SiH2Cl2 adsorbed on AlN(0001), with NH2 on three in four of the top Al atoms and NH3 on the rest, coverage 1.00 per nm², intact; r²SCAN+rVV10 (remark: the slab has an unscreened polarization field); nearest nonbonded approach of adsorbate Cl to surface H: 2.84 Å; largest Δr(Si–Cl) upon adsorption: 0.007 Å; largest Δr(Si–H) upon adsorption: -0.002 Å
Cl2 adsorbed on 4H-SiC(0001) with monolayer H termination of the top Si atoms, 1.02 intact molecules per nm²; r²SCAN+rVV10; nearest nonbonded approach of adsorbate Cl to surface H: 2.25 Å; largest change in Cl–Cl bond distance upon adsorption: 0.024 Å
Si2Cl6 adsorbed on hydroxylated α-cristobalite SiO2(101) with 4.9 single Si–OH groups per nm², 0.61 intact molecules per nm²; r²SCAN+rVV10; nearest nonbonded approach of adsorbate Cl to surface H: 2.64 Å; largest change in Si–Si bond distance upon adsorption: 0.032 Å; largest Δr(Si–Cl) upon adsorption: 0.019 Å
WCl6 on hydroxylated α-Al2O3(0001) with 15.3 bridging OH per nm², 0.73 intact molecules per nm²; r²SCAN+rVV10 (remark: the gap nearly closes, so it's sensitive to the cell and method); nearest nonbonded approach of adsorbate Cl to surface H: 2.62 Å; largest Δr(W–Cl) upon adsorption: 0.013 Å
SiHCl3 adsorbed on Si(111), with one CH3 on each top Si atom, coverage 0.87 per nm², intact; r²SCAN+rVV10; nearest nonbonded approach of adsorbate Cl to surface H: 3.10 Å; largest Δr(Si–Cl) upon adsorption: 0.001 Å; largest Δr(Si–H) upon adsorption: 0.000 Å
SiCl4 on β-Si3N4(0001) with 6.0 H atoms bonded to surface Si and 6.0 NH groups per nm², 0.67 intact molecules per nm²; r²SCAN+rVV10; nearest nonbonded approach of adsorbate Cl to surface H: 2.77 Å; largest Δr(Si–Cl) upon adsorption: 0.015 Å